Simulation summary

Crystal  Symmetry  System  Theory  Remark  Result
TiV2S7  P21/m  -  r²SCAN+rVV10  the magnetic order is undecided  site magnetic moment (max.) 1.24 μB; saturation magnetization 0.13 T; absolute spin polarisation at the Fermi level 82 %; FM stabilisation energy against the most favourable competing order 0.0 meV per magnetic atom
Mg2Ti2Se5  C2/m  -  r²SCAN+rVV10  -  average volume per atom 20.7 Å^3/atom
Cu4VO4  Immm  -  r²SCAN+U  -  average volume per atom 11.7 Å^3/atom
InAlSe2S  P61  -  r²SCAN+rVV10  -  enthalpy of formation -0.92 eV per atom
Zn2FeScO5  Pmc21  -  r²SCAN+U  -  D_calc 4.97 g cm⁻³
Mn3Al5  I4/mmm  -  r2SCAN meta-GGA  -  average volume per atom 14.1 Å^3/atom
Mn2MoO6  P42/mnm  -  r²SCAN+U  -  enthalpy of formation -1.95 eV per atom
needle-like SrHfSe3  Pnma  (010) surface  r²SCAN+rVV10  -  surface energy 0.73 J m-2
ReTeS  F-43m  -  r²SCAN+rVV10  -  D_calc 8.98 g cm⁻³; formation energy ΔEcp relative to the most competing phases -30 meV atom⁻¹; cohesive energy of the solid 4.97 eV per atom
Rb2PuCl6  Fm-3m  -  HSEsol  -  magnetic moment 0.00 μB/atom
ZnGa2SiS6  P-4  -  r²SCAN+rVV10  -  D_calc 3.39 g cm⁻³; formation energy ΔEcp relative to the most competing phases 11 meV atom⁻¹; cohesive energy of the solid 3.94 eV per atom
RbThTiS4  P4/nmm  -  HSE06 hybrid DFT  -  enthalpy of formation -1.82 eV per atom
trichromium tetroxide  I41/amd  -  r²SCAN+U  the magnetic order is undecided  site magnetic moment (max.) 3.02 μB; saturation magnetization 0.00 T
LiCr3N4  P63/mmc  -  r2SCAN meta-GGA  -  enthalpy of formation -0.57 eV per atom
LaYHfO5  Pbca  no spin  r²SCAN+rVV10  -  average volume per atom 14.3 Å^3/atom
LiLa7Fe6C14  Amm2  -  r2SCAN meta-GGA  -  D_calc 6.11 g cm⁻³; formation energy ΔEcp relative to the most competing phases 42 meV atom⁻¹; cohesive energy of the solid 6.05 eV per atom; density of states at the Fermi level 0.25 per eV per atom